First-principles data

We ran GW (G0W0@r²SCAN) on SrCaZr$_2$O$_6$ in P2$_1$/m, #11 and found that its calculated band gap is 6.03 eV.